{"formula": "AlGaAs2/a-Sc0.6Al0.4O1.5 interface", "xc": "r2SCAN with hybrid band edges", "remark": "a learned potential made the glass; this method failed its lab check", "CBO (Sc0.6Al0.4O1.5 relative to AlGaAs2) [eV]": 1.569, "VBO (AlGaAs2 relative to Sc0.6Al0.4O1.5) [eV]": 3.147}
{"formula": "AlAs/In0.125Al0.875P on GaAs(110)", "xc": "HSE06 with spin–orbit coupling", "CBO (In0.125Al0.875P relative to AlAs) [eV]": -0.189, "VBO (AlAs relative to In0.125Al0.875P) [eV]": 0.309, "calculated band gap of AlAs [eV]": 1.969, "calculated band gap of In0.125Al0.875P [eV]": 2.090}
{"formula": "F-43m ScNiSb(110) on P63/mmc ScAl3C3(0001)", "xc": "r2SCAN+rVV10", "work of interfacial separation [J m⁻²]": 2.04, "shortest interfacial contact distance [Å]": 2.34, "interface dipole potential step ΔV [eV]": 2.40}
{"formula": "P-421c Pd4S(001) on P63/mcm Ti5Si3(10-10)", "xc": "r2SCAN+rVV10", "work of interfacial separation [J m⁻²]": 5.01, "shortest interfacial contact distance [Å]": 2.29, "contact potential difference V_CPD [eV]": 1.03}
{"formula": "2D heterostructure WSSe/WS2", "xc": "HSE06 with r2SCAN's spin-orbit shift", "calculated band gap of WS2 [eV]": 2.044, "calculated band gap of WSSe [eV]": 1.904}
{"formula": "AlGaN2(000-1) contacted by LaCu2", "xc": "r2SCAN with HSE06 band edges", "remark": "this method failed its lab check", "E_c − E_F at the interface [eV]": 2.27, "E_F − E_v at the interface [eV]": 1.91}
{"formula": "ScSi(010)/Si(001) interface with Se substituted for Si", "case": "0.42×10¹⁴ per cm²", "xc": "r2SCAN", "remark": "the Fermi level reaches a band edge; an idealized interface; this method failed its lab check", "Δφ_Bn, doped minus clean interface [eV]": 0.02}
{"formula": "In2AsP(110) contacted by MgY", "xc": "r2SCAN", "interfacial energy [J m⁻²]": -2.26}
{"formula": "cubic LaSe(100)/cubic KMgH3(110) interface", "xc": "r2SCAN+rVV10", "shortest interfacial contact distance [Å]": 2.30, "interface dipole potential step ΔV [eV]": -0.34}
{"formula": "hexagonal WN(0001)/tetragonal CuPN2(110)", "xc": "r2SCAN+rVV10 with HSE06 band edges", "remark": "this method failed a lab check: a barrier's change between two metals on one substrate", "E_c − E_F at the interface [eV]": 1.67, "E_F − E_v at the interface [eV]": 1.62}
{"formula": "junction between In0.1875Al0.8125P and In0.9375Al0.0625P, (110) orientation, at the in-plane lattice constant of GaAs", "xc": "HSE06 with spin–orbit coupling", "CBO (In0.9375Al0.0625P relative to In0.1875Al0.8125P) [eV]": -0.050, "VBO (In0.1875Al0.8125P relative to In0.9375Al0.0625P) [eV]": -0.553, "calculated band gap of In0.1875Al0.8125P [eV]": 2.145, "calculated band gap of In0.9375Al0.0625P [eV]": 1.541}
{"formula": "Ti3Au on InAlAs2(110)", "xc": "r2SCAN", "interfacial energy [J m⁻²]": 0.35}
{"formula": "film of monoclinic XeF4(10-2) on tetragonal CuGaSe2(110)", "xc": "r2SCAN+rVV10 with HSE06 band edges", "VBO (XeF4 relative to CuGaSe2) [eV]": -1.92, "CBO (XeF4 relative to CuGaSe2) [eV]": 1.36}
{"formula": "cubic ZrRh3(110)/tetragonal Pb2ZrTiO6(110) [perovskite (100)] interface", "xc": "r2SCAN+rVV10", "remark": "this method failed a lab check: work of separation", "work of interfacial separation [J m⁻²]": 2.23}
{"formula": "Pt(001) on SiO2(110) (rutile structure)", "xc": "r2SCAN+rVV10", "remark": "this method failed a lab check: a work of adhesion's change between two substrates", "work of separation (WoS) [J m⁻²]": 1.18, "work of adhesion W_ad (at most 2γ_metal) [J m⁻²]": 1.18, "wetting angle θ [deg]": 122}
{"formula": "film of rhombohedral KBrO3(11-20) on hexagonal MoTe2(0001)", "xc": "r2SCAN+rVV10 with HSE06 band edges", "VBO (KBrO3 relative to MoTe2) [eV]": -2.19, "CBO (KBrO3 relative to MoTe2) [eV]": 1.38}
{"formula": "a-SiO2/mostly crystalline HfO2 interface with a 75/25 U/Yb mixed-oxide layer", "xc": "r2SCAN with HSE06's opening", "remark": "a learned potential made the glass; 4f levels left out", "calculated E_g(slab) [eV]": 2.610}
{"formula": "CdSe(0001) contacted by RhIn", "xc": "r2SCAN", "interfacial energy [J m⁻²]": 0.57}
{"formula": "rhombohedral PdCoO2(01-12)/hexagonal Cr2AlC(10-10) interface", "xc": "r2SCAN+rVV10", "work of interfacial separation [J m⁻²]": 2.49, "shortest interfacial contact distance [Å]": 1.89, "contact potential difference V_CPD [eV]": 0.59}
{"formula": "orthorhombic LaScO3(100)/cubic Pd(110) interface", "xc": "r2SCAN+rVV10", "remark": "this method missed its lab check", "high-frequency relative permittivity ε_∞ of the film normal to the interface": 4.65}
{"formula": "Si(111) contacted by CuGa2", "xc": "r2SCAN with HSE06 band edges", "remark": "this method failed its lab check", "E_c − E_F at the interface [eV]": 0.70, "E_F − E_v at the interface [eV]": 0.42}
{"formula": "film of orthorhombic Sr2SnS4(100) on cubic LaAlO3(110)", "xc": "r2SCAN+rVV10 with HSE06 band edges", "VBO (Sr2SnS4 relative to LaAlO3) [eV]": -0.18, "CBO (Sr2SnS4 relative to LaAlO3) [eV]": -1.47}
{"formula": "tetragonal HfSiO4(101)/W(110) [Im-3m] interface", "xc": "r2SCAN+rVV10", "remark": "an idealized interface; this method failed its lab check", "frozen-ion inverse interfacial capacitance [m²/F]": -0.5, "clamped-ion EOT penalty [Å]": -0.2}
{"formula": "Pmmn Cu3Sn(100) on P63/m Ca5P3O12F(10-11)", "xc": "r2SCAN+rVV10", "remark": "this method failed a lab check: work of separation", "work of interfacial separation [J m⁻²]": 0.54}